Computed values

derived from HSE06, and from the study of doping limits (r²SCAN+rVV10, against HSE06's band edges) run on pyrite-type MgSe2 [Pa-3, no. 205] finished: energy difference between the n-type and p-type doping limits = 1.98 eV
DFT-r2SCAN run on N8NbTi7 [Fm-3m, no. 225] finished: B_0 = 301 GPa
DFT-r2SCAN run on Al4As2CsOs6Ru4Ti4 [I4/mmm, no. 139] finished: E_form = -0.60 eV/atom
DFT-r2SCAN run on Ge7O16Pb(100) surface [P1, no. 1] finished: specific surface energy = 0.75 J m⁻²
HSEsol run on IMg26NaSe26 [F-43m, no. 216] finished: E_form = -1.37 eV/atom
DFT-r2SCAN run on N4ScTi4 [P2/c, no. 13] finished: density ρ = 4.95 g/cm³, E_compound − E_competing phases = 17 meV atom⁻¹, cohesive energy = 6.50 eV/atom, density of states at the Fermi level = 0.40 per eV per atom
r²SCAN, against HSE06's band edges run on weberite-type La3O7Ta, Ca_{La} center finished: deepest defect transition level, from the nearer of the VBM and CBM = 0.96 eV, acceptor level above the VBM = 0.96 eV, classical capture barrier = 0.88 eV, peak position of the acceptor luminescence band = 2.41 eV
r²SCAN+rVV10 run on Cd2GeTe4 [P-42m], (221) surface (remark: may be polar) finished: specific surface energy = 0.47 J m⁻²
r²SCAN+rVV10 run on thallium hexafluoroantimonate [R-3, no. 148] finished: E_form = -2.50 eV/atom
DFT-HSE06 run on Ca2Sb2Zn [I-42d, no. 122] finished: theoretical energy band gap = 0.56 eV
r²SCAN+U run on CsFeNi3O8(0001) surface [R-3m, no. 166] (remark: may be polar) finished: specific surface energy = 0.49 J m⁻²
DFT-r2SCAN run on Cs4KTiWO3F9 [Pm], (101) surface finished: specific surface energy = 0.21 J m⁻²
DFT-r2SCAN run on Sc3In(AsO4)4 [P-4m2], neutral O vacancy, O-rich finished: defect formation enthalpy ΔH_f = 2.59 eV
r²SCAN+rVV10 run on Nb2O11S2 [R32, no. 155] finished: E_form = -2.10 eV/atom
r²SCAN+rVV10 run on (NH4)2C2O4·H2O [P2_12_12, no. 18] finished: E_form = -0.87 eV/atom
DFT-HSE06 run on Be4Se3S [P63mc] finished: cell volume per atom = 16.4 Å³ per atom
r²SCAN+rVV10 run on B7F64FeSb8 [Cm, no. 8] finished: B_0 = 16 GPa
DFT-r2SCAN run on IrMoO48Sr6Ti5V11 [P1, no. 1] finished: net magnetization = 0.00 μB per atom
r²SCANh run on Lu4Ta11ReO36 [P1] (remark: the magnetic order is undecided) finished: net magnetization = 0.04 μB per atom
DFT-r2SCAN run on RhSr(221) surface [Pm-3m, no. 221] (remark: perhaps lowered by a distortion) finished: specific surface energy = 0.59 J m⁻²
r²SCAN+rVV10 run on LuCdAsSe [P63mc] finished: B_0 = 68 GPa
DFT-r2SCAN run on WCo5 [P63/mmc], (10-10) surface finished: specific surface energy = 2.53 J m⁻²
DFT-r2SCAN run on BiVO3 [R3c] finished: net magnetization = 0.40 μB per atom
DFT-r2SCAN run on TaCoSi [Pnma], (210) surface, no spin finished: workfunction = 4.67 eV